| formula | system | theory | remark | binding energy (positive if bound) relative to 2 separate atoms of interstitial H 4.6 Å into the amorphous SiO2 (Fermi level at the CBM of GaN) [eV] |
|---|---|---|---|---|
| V_O carrying 2 extra H atoms near the SiO2/GaN(1-100) heterointerface | distance from interface 1 into the amorphous SiO2: 0.7 Å | r2SCAN | one site in one model; not checked against measurements | 1.24 |